Simulation summary

HSE06 run on ScGeIO6 (P312) finished: theoretical smallest valence-to-conduction band gap at the same k-point = 2.847 eV
WC run on NaPbIrH6 (P3m1) finished: theoretical smallest valence-to-conduction band gap at the same k-point = 2.267 eV